With r²SCAN, we obtain for orthorhombic Ba1 S3 Zn2 (space group Pca2_1, no. 29) a volume of 24.5 Å³/atom.

Calculations on triclinic B3 La2 Lu1 N6 (space group P-1, no. 2) with r²SCAN+rVV10 yield a volume of 11.8 Å³/atom.